Calculated properties

Calculations on zinc-blende GaN (F-43m) (temperature: 300, bands: hse06, carriers: electrons, doping: 19) with AMSET (r2SCAN's bands fitted to HSE06's, with spin-orbit coupling) yield a Seebeck coefficient calculated with AMSET at 300 K and an electron concentration of 10¹⁹ cm⁻³ of -107 μV/K, a maximum n-type power factor at 300 K (AMSET) of 7.1 μW/(cm K²) and a peak dimensionless figure of merit for electron carriers at 300 K with an assumed phonon thermal conductivity κ_ph of 0.20.